{"formula": "Ta2N", "sg": "P-31m", "case": "S trapped at a vacancy of N, the lowest of the inequivalent N sites, S next to 6 Ta", "xc": "PBEsol on rescaled r2SCAN geometries", "remark": "not checked against measurements; the lowest interstitial has a host atom off its site, which may take a high barrier to reach; in the undisturbed crystal it would dissolve less, bind to vacancies more strongly and perhaps move faster", "binding energy of interstitial sulfur to the vacancy excluding ZPE (positive for attraction) [eV]": 2.53, "Eb(S–vacancy) for interstitial S (positive = bound, incl. r²SCAN ZPE) [eV]": 2.53}